DFT-r2SCAN gives Ga₃Ta₅ (space group I4/mcm) an electronic density of states at the Fermi level N(EF) of 0.52 per eV per atom.